First-principles data

DFT-r2SCAN gives a Ti2P(10-10) slab [P-62m, no. 189] a r2SCAN molecular adsorption energy of H2O of -0.97 eV.

r2SCAN+rVV10 gives Ag2CdSiTeSe3 [Cm, no. 8] an atomic volume of 26.6 Å³ per atom.